First-principles data

PBE0-D3(BJ)//ωB97X-D3(BJ) (ωB97X-V for some structures) run on complex of WH3Cl2 with AlH2Cl formed when WH2Cl3 and AlH3 exchange ligands in the gas phase, doublet (remark: not checked against measurements; a structure keeps a stray imaginary mode; strong spin-orbit coupling is left out) finished: 298 K enthalpy referenced to the isolated reactants = -195.6 kJ mol⁻¹
r2SCAN+rVV10 run on non-crystalline GeSe2, reaction Ge-Se + HCl → Ge-Cl + H-Se of one molecule with one Ge-Se bond, lowest found in a search over such bonds (remark: barely checked against measurements; a learned potential made the glass; probably about 0.2 eV too low, to judge by coupled cluster on molecules) finished: energy of the transition state with respect to the separated reactants (free molecule and glass) = 0.25 eV
HSE run on rutile SnO2 (P4_2/mnm), gallium-zinc pair (GaSn–ZnSn), charge -2, spin 1/2, about Cs symmetry, nucleus: Sn with 6 O at 1.99 to 2.14 Å, 2.14 Å from the atom with the most spin finished: Voronoi spin population of the atom = -0.006 electrons, s-projected spin magnetization within the atom's PAW sphere = -0.004 electrons, atomic p spin population ρp (PAW sphere) = -0.008 electrons, atomic d spin population ρd (PAW sphere) = -0.002 electrons, f component of the site's PAW-sphere spin magnetisation = 0.002 electrons
LAK on r2SCAN geometries run on InGaZnO4 (R3m) with Lu on 11.1% of the Zn sites (1.4×10²¹ cm⁻³), crystal with Ga and Zn in separate layers, periodic array of neutral dopants, at the undoped r2SCAN lattice, no spin-orbit coupling (remark: the same calculation in HSE06 missed its lab check) finished: computed change in Eg with doping (host-like valence edge to host-like conduction edge) = 0.180 eV
HSE06 on r2SCAN geometries run on amorphous multicomponent oxide with In, Ga and Zn cations in a mole ratio of 1:3:2, Zn atom (with a share of the trapped electrons; neighbours O at 1.94 and 1.97 Å; nearest metal Ga at 2.49 Å; 1.16 Å from the defect) at an O vacancy with one H 3.6 Å away (charge -1; as H on metal; the missing O was bonded to 1 Ga and 3 Zn; the metals nearest to the vacant site are Zn at 1.2 Å, Ga at 1.6 Å, Zn at 2.4 Å, Ga at 3.0 Å and Ga at 3.5 Å) (remark: such values missed their lab check; a learned potential made the glass; metals trap two of the electrons, and in HSE06 such forms are almost never as stable as charge +1) finished: C_Q(⁶⁷Zn) = 43.6 MHz, electric field gradient asymmetry parameter = 0.44
r²SCAN run on t-phase HfO2 (P42/nmc) with 6.25% Lu (cation-site basis) and 1.56% compensating O vacancies (O-site basis), clamped to the polar phase's (001) plane at -2% biaxial strain, in its own lowest orientation, one quasi-random Hf30Lu2O63 cell (remark: not checked against measurements) finished: direction-averaged optical permittivity = 4.71
RPBE on rescaled r2SCAN geometries run on cubic osmium silicide OsSi (Pm-3m), freestanding 0.57-nm-diameter nanowire oriented along the [100] direction, 6 atoms per repeat, as Os3Si3 (remark: not checked against measurements) finished: per-atom excess energy E_exc vs. bulk (0 K) = 1.315 eV/atom, energy relative to bulk, normalised to the nominal surface area (T = 0 K) = 2.33 J m-2
HSE run on O vacancy with 2 N in place of 2 O beside it near the interface of orthorhombic Hf0.5Zr0.5O2(100) on amorphous Al2O3, 0.0 Å into the amorphous Al2O3 from interface 1 (remark: one site in one model; involves a charge at which two N have bonded as N2 or its anion; the defect moves or rebonds away from this site; its depth differs with its charge) finished: net spin polarization N↑ − N↓ in charge state +6 = 0.00 μB